First-principles data

- Ge8S5Se2Te (space group Cm): PBEsol reflectivity at 589 nm 62.81 %, extinction coefficient κ (λ = 589 nm) 4.262, n at 193 nm 1.413, extinction coefficient κ (λ = 193 nm) 2.191
- FeNiPdPt (space group I-4m2), (100) face, 3.8 Å thick: r²SCAN average DOS within approximately ±0.2 eV of the Fermi level 0.799 states/eV per atom, DOS spin polarization near EF -55.70 %, maximum spin magnetic moment on a single atom 3.405 μ_B
- Al11N12Na (space group P1), middle dopant–dopant configuration: r²SCAN+rVV10 computed widest gap in the density of states around EF 3.331 eV, computed ε(lowest unoccupied) − ε(highest occupied) 0.209 eV
- Al6CaCu4Sr (space group P6/mmm): r²SCAN E_f -0.3 eV per atom
- chalcopyrite BCuS2, substitutional Ti on the Cu site (Ti(Cu)), 25% Ti doping: r²SCAN unit-cell parameter a 5.126 Å, cell length c 8.837 Å, ⟨dNN⟩ (dopant site, 4-fold coordination) 2.394 Å, relative variation of the volume per atom 3.173 %
- Al4IrRh (space group C2/m): HSE06 average DOS within approximately ±0.2 eV of the Fermi level 0.147 states/eV per atom
- P2PdW (space group P63/mmc), substitutional Bi on the P site (Bi(P)), site fraction 1/16: r²SCAN average DOS within approximately ±0.4 eV of the Fermi level 0.297 states/eV per atom
- CuScSrTe3 (space group P21/m): PET-OMAD-S (machine-learned potential) (remark: without LO-TO splitting) highest optical phonon frequency at Γ 235 cm^-1